Calculated properties

Mo2NbSi6 (C222, orthorhombic) | DFT-r2SCAN | electronic density of states near the Fermi level (within about 0.4 eV): 0.256 states/eV per atom
Ga6Ti5Hf (Immm, orthorhombic) | BEEF-vdW | electronic density of states near the Fermi level (within about 0.4 eV): 0.744 states/eV per atom